First-principles data

O6TeThTl2 [Fm-3m] by DFT (r2SCAN) => mean net atomic charge of Tl from Bader analysis 0.75 e, mean net atomic charge of Th from Bader analysis 2.80 e, mean net atomic charge of Te from Bader analysis 3.44 e, mean net atomic charge of O from Bader analysis -1.29 e
Sn3Sr2Zn [Cm] by DFT (r2SCAN) => DOS at EF with SOC 0.27 per eV per atom
CsTlSnCl6 [P312] by r2SCAN+rVV10 => average volume per atom 36.5 Å3/atom
BrI2Pd [Pmmn] by r2SCAN+rVV10 => distance between the nearest palladium and bromine atoms 2.55 Å, distance between the nearest palladium and iodine atoms 2.65 Å